| crystal | space group | system | theory | remark | result |
|---|---|---|---|---|---|
| Hf4CN3 | C2/m, no. 12 | neutral N vacancy (V_N) (site 4 of 4), 48-atom cell, from the pure elements | vdW-DF3-opt2 | doubtful: it includes the strain energy of another functional's geometry | formation energy 3.52 eV |
| CuAuCaGe2 | I-4m2, no. 119 | (100)-oriented surface, 10.6 Å film | mBEEF | - | density of states within about 0.2 eV of the Fermi level 0.429 states/eV per atom |
| Al6FeGe2 | P31m, no. 157 | - | r²SCAN | - | lattice constant a 6.720 Å; lattice constant c 3.628 Å |
| CoFeMn2 | R3m, no. 160 | - | MACE-MPA-0 (machine-learned potential) | - | formation energy 0.04 eV per atom |
| ordered ZnS0.5Se0.25Te0.25 | P3m1, no. 156 | - | DD-PBE0 | - | theoretical widest gap near the Fermi level 1.344 eV; theoretical gap between filled and empty levels 1.344 eV |
| Ga2Au5Ca | Immm, no. 71 | - | r²SCAN-L | - | theoretical band gap 0.00 eV |
| AlPt4Sc2Ge | Amm2, no. 38 | (010)-oriented surface, 3.5 Å film | PBEsol | - | surface energy 1.63 J/m² |
| Rh4Ir | I4/m, no. 87 | (110)-oriented surface, 4.2 Å film | r²SCAN+D3(BJ)-ATM | - | work function 4.54 eV |
| Ga4Fe4Y3 | I-43m, no. 217 | (001)-oriented surface, 7.3 Å film | r²SCAN | doubtful | work function 4.63 eV |
| Cr2TiTa2C5 | R3m | Mn substituting for Ti, 1 in 4 | r²SCAN | not the ground state; doubtful: two programs disagree under PBEsol | net spin moment of the cell 20.77 μB |
| ordered Ga0.2Al0.8P0.2As0.8 | Imm2, no. 44 | (100)-oriented surface, 4.0 Å film | LDA | - | electron affinity 3.72 eV |
| CaGeN | P4/nmm, no. 129 | - | vdW-DF3-opt1 | - | density of states within about 0.4 eV of the Fermi level 0.175 states/eV per atom |